DFT results

According to optB88-vdW, Zr₃Si₃N₈ [Imm2] (remark: doubtful: it includes the strain energy of another functional's geometry) has a ΔE_f of -1.16 eV atom⁻¹.
According to rev-vdW-DF2, NbPtS₄ [P2/m] (remark: doubtful: it includes the strain energy of another functional's geometry) has a ΔE_f of -0.76 eV atom⁻¹.
At the PBEsol level, MoRhIr2 [P3m1] shows a ΔE_f of -0.12 eV atom⁻¹.
According to r2SCAN+rVV10, Ge₂Ga₂Te₅ [P3̄m1] has a ΔE_f of -0.13 eV atom⁻¹.
According to r2SCAN+D4, InAl5PAs5 [Cm] has a ΔE_f of -0.57 eV atom⁻¹.
According to SevenNet-l3i5 (machine-learned potential), Al₂Nb [P6/mmm] has a ΔE_f of -0.33 eV atom⁻¹.
According to WC, Ni₃Ru₄ [C2/m] (remark: doubtful: it includes the strain energy of another functional's geometry) has a ΔE_f of 0.10 eV atom⁻¹.
According to PBEsol, Ti₃Ta₅C₄ [P3m1] (remark: doubtful: it includes the strain energy of another functional's geometry) has a ΔE_f of -0.56 eV atom⁻¹.